| Formula | System | Functional | Remark | TS energy relative to separated reactants [eV] | Activation energy E_a referenced to the adsorbed state [eV] | Shift of the transition-state energy by the inhibitor, inhibited less uninhibited surface, each at its best site [eV] |
|---|---|---|---|---|---|---|
| dried a-SiO2 with strained, exposed Si sites and 1.4 free OH/nm² | reaction HfCl4 → HfCl3* + Cl* at a full inhibitor layer of aniline (bound by aniline → C6H6N* + H*; 1.4 per nm²), slab cell with a surface area of 1.45 nm² | rev-vdW-DF2//r²SCAN+rVV10 | not checked against measurements; an unconfirmed saddle; one patch of a glass that a learned potential made; the slab has a lower form | 0.25 | 1.15 | 0.85 |